Computed values

tetragonal CdCuAgGeSe4 (space group I-4) by r²SCAN+rVV10 => rms displacement along one axis at 0 K (Ag) 0.056 Å, rms displacement along one axis at 0 K (Cu) 0.056 Å, rms displacement along one axis at 0 K (Cd) 0.049 Å, rms displacement along one axis at 0 K (Ge) 0.042 Å, rms displacement along one axis at 0 K (Se) 0.046 Å
TaNbPt (space group Fmm2) by r2SCAN => field gradient Vzz (Ta) -4.22 ×10²¹ V/m²
rhombohedral Bi2Ge3Te6 (space group R-3m), free carriers (electrons) by r²SCAN+SOC (remark: The undoped crystal's own electrons and holes change the coefficient by 10 μV/K or more up to 10¹⁹ per cm³ at 300 K, up to 10¹⁹ at 600 K and up to 10²⁰ at 900 K, and the second set's often at heavier doping and lower temperature too. Those values, of which some even have their sign reversed, hang on the gap, and on giving electrons and holes the same relaxation time. r2SCAN usually makes a gap too narrow. HSE06 gives these bands a gap of 0.19 eV) => highest power factor over relaxation time (with a coefficient of at least 100 microvolt per K, 300 K) 2.3 ×10¹⁰ W/(m K² s)
AgIn2AsS2 (space group I-4m2) by GW (G0W0 from HSE06) => calculated least direct gap 1.15 eV, calculated band gap with spin-orbit coupling 1.13 eV, calculated least direct gap with spin-orbit coupling 1.13 eV
monoclinic Sr2Cr2O7 (strontium chromium oxide) (space group C2/m) by r²SCAN+U shifted to the HSE06 gap => efficiency of an ideal solar cell 0.5 μm thick by direct absorption 12.2 %
trigonal Li-Pt-Bi compound LiPtBi2 (space group P-3m1) by r2SCAN => field gradient Vzz (Pt) 5.72 ×10²¹ V/m², field gradient's asymmetry (Pt) 0.00
F-43m GaP(100) on Pna21 BiInO3(100) by r²SCAN+rVV10 with HSE06 band edges => conduction offset (film less substrate) -0.06 eV
tetragonal CuBF5 (space group P4/n) by r²SCAN shifted to the HSE06 gap => onset of direct absorption at 10 per μm 5.04 eV
tetragonal CoFe4SiB2 (space group I4/mcm) by r2SCAN => least unscreened plasma energy over polarisations 3.88 eV, lowest plasmon 22.67 eV, width of hyperbolic range 0.00 eV
orthorhombic Cu5Si (pentacopper silicide) (space group Cmmm) by r2SCAN => width of hyperbolic range 0.00 eV
monoclinic Ca3MnO4 (calcium manganese oxide) (space group C2/m) by r²SCAN+SOC => orbital moments (spins along [0.18 −0.03 1], Mn) 0.002 μB, orbital moments (spins along [1 −0.20 −0.35], Mn) 0.002 μB
tri-alpha-PbO2-type zinc tantalate, tungsten substituting for tantalum (W(Ta)), multiplicity 4, Wyckoff letter c, fractional position 0, 0.44, 0.25 by r²SCAN with HSE06 band edges => emission width at 300 K (hole capture at charge 0) 0.66 eV
rhombohedral yttrium oxyfluoride by r²SCAN with HSE06 band edges => n type limit below conduction band 0.80 eV
BaPtIn6 (space group P4/mmm) by r2SCAN => field gradient Vzz (Pt) 2.06 ×10²¹ V/m², field gradient's asymmetry (Pt) 0.00
tetragonal Co-Ni-Al compound CoNi15Al4 (space group P4/mmm) by r²SCAN+SOC => magnetic anisotropy constant 0.16 MJ/m³, magnetic anisotropy energy 0.036 meV per magnetic atom, magnetic anisotropy field 0.93 T, magnetic hardness parameter 1.03, bound on the energy product 38 kJ/m³
monoclinic TaOI2 (space group C2/m), chlorine substituting for oxygen (Cl(O)), μ_i fixed by the host's decomposition phases by r²SCAN+rVV10 with HSE06 band edges (remark: further charges may be stable) => formation energy with Fermi level at valence band top (charge +1) 0.84 eV
orthorhombic GaSbS (space group Cmc2_1) by r²SCAN+rVV10 => daylight through a 10 nm film 57 %
orthorhombic Hf7AuC5 (hafnium gold carbide) (space group Cmcm), gold-197 Mössbauer spectra by r2SCAN => quadrupole splitting (Au) 3.78 mm/s, field gradient Vzz (Au) 33.4 ×10²¹ V/m², field gradient's asymmetry (Au) 0.64
tetragonal Co-Ag-Al compound CoAgAl2 (space group P4/mmm) by r²SCAN+SOC => magnetic anisotropy constant -0.046 MJ/m³, magnetic anisotropy energy -0.016 meV per magnetic atom
trigonal PtAgSbO6 (space group P-31c) by r2SCAN => fastest magnon speed 46 km/s
monoclinic Lu2W3O12 (lutetium tungstate) (space group C2/c) by r2SCAN => electron polaron mass 15 m_e
orthorhombic K2AuP (potassium gold phosphide) (space group Cmcm), manganese substituting for gold (Mn(Au)), in the growth environment that most promotes this defect by r²SCAN+rVV10 with HSE06 band edges => formation energy with Fermi level in mid gap 0.76 eV
AgIn5Se8 (space group P-42m) by HSE06+SOC => undoped conductivity over relaxation time (a, 600 K) 0.00011 ×10¹⁸ per Ω m s, undoped conductivity over relaxation time (c, 600 K) 8.6e-05 ×10¹⁸ per Ω m s
monoclinic ScYGe2O7 (space group C2) by r2SCAN => rms displacement at 298 K (Ge, a) 0.068 Å, rms displacement at 298 K (Ge, b) 0.070 Å, rms displacement at 298 K (Ge, c) 0.068 Å, rms displacement at 298 K (O, a) 0.090 Å, rms displacement at 298 K (O, b) 0.092 Å, rms displacement at 298 K (O, c) 0.111 Å
tetragonal BaNiIrP2 (barium nickel iridium phosphide) (space group I-4m2), iridium-193 Mössbauer spectra by r2SCAN => quadrupole splitting (Ir) 0.22 mm/s, field gradient Vzz (Ir) 1.44 ×10²¹ V/m², field gradient's asymmetry (Ir) 0.00
monoclinic KAuS2O8 (space group C2/c) by r2SCAN => field gradient Vzz (Au) 5.27 ×10²¹ V/m², field gradient's asymmetry (Au) 0.33
hexagonal Sr3FeN3 (strontium iron nitride) (space group P6_3/m) by r²SCAN+SOC => magnetic anisotropy constant -0.14 MJ/m³, magnetic anisotropy energy -0.12 meV per magnetic atom
tetragonal MnCo2ZnC (manganese cobalt zinc carbide) (space group P4/mmm) by r2SCAN => shear modulus 78.2 GPa, Young's modulus 203 GPa, universal anisotropy index 0.70
hexagonal BaSb (barium antimonide) (space group P-6m2) by r²SCAN+rVV10 shifted to the HSE06 gap => refractive index at 589 nm 3.17
tetragonal La2FeAgC (lanthanum iron silver carbide) (space group P4/mmm) by r²SCAN+SOC => orbital moments (spins along c, Ag) -0.002 μB
orthorhombic BiInO3 (bismuth indate) (space group Pna2_1), bismuth on the indium site (Bi(In)), in the growth environment that most promotes this defect by r²SCAN with HSE06 band edges (remark: further charges may be stable) => formation energy with Fermi level at valence band top (charge +1) -0.60 eV, formation energy with Fermi level at valence band top (charge 0) 0.64 eV
tetragonal Zn2Ir2Co2TaZr (space group P-4m2) by r²SCAN+SOC => magnetic anisotropy constant -3.95 MJ/m³, magnetic anisotropy energy -1.4 meV per magnetic atom